A neutral N interstitial in Ti5Ir3 (P63/mcm) (32-atom cell, from the pure elements) was studied in r²SCAN, where its formation energy E$_{f}$ equals -3.65 eV.